crystal & theory & spin magnetic moment of Sc [Bohr magnetons] & spin magnetic moment of Co [Bohr magnetons] \\
\hline
C15 ScCo2 & rVV10 & 0.22 & 1.06 \\